Simulation summary

At the r2SCAN+U level, BeMnO2 (Pca21) shows a theoretical direct gap E_g^dir of 3.00 eV. At the HSE06 level, orthorhombic LaTcO₂N (Pnma, No. 62) shows a theoretical direct gap E_g^dir of 1.31 eV, a crystallographic density D_x of 7.57 g/cm³ and an E_hull (compound itself excluded from the hull) of 156 meV atom⁻¹. At the r2SCAN level, cubic Mn₃MoN₄ (P4̄3m, No. 215) shows a theoretical direct gap E_g^dir of 0.57 eV. At the HSE06 level, BaSrVWO6 (R-3m) shows a theoretical direct gap E_g^dir of 1.28 eV, a crystallographic density D_x of 7.19 g/cm³ and an E_hull (compound itself excluded from the hull) of 5 meV atom⁻¹. According to r2SCAN+rVV10, SnNb2O7 (Pnna) has a theoretical direct gap E_g^dir of 3.01 eV. According to HSE06, rhombohedral AsF₅ (R32, No. 155) has a theoretical direct gap E_g^dir of 7.67 eV. Experimentally, ZnWO4 (P2/c) has a density of 7.872 g/cm³ (wolframite, 298 K, X-ray diffraction). At the r2SCANh level, ZnWO4 (P2/c) shows a theoretical direct gap E_g^dir of 4.24 eV, a theoretical E_g^SOC of 4.19 eV, a crystallographic density D_x of 7.96 g/cm³ and an E_hull (compound itself excluded from the hull) of -56 meV atom⁻¹. At the r2SCAN level, orthorhombic Zr₂GeN₄ (Pnma, No. 62) shows a theoretical direct gap E_g^dir of 0.50 eV.